First-principles data

Formula & Space group & Functional & Atomic volume [Å^3/atom] \\
\hline
NbMo3S3Se5 & Pm & PBE+D3(BJ) & 19.1 \\
In3GaO6 (indium gallium oxide) & R3 & DFT-PBEsol & 11.9 \\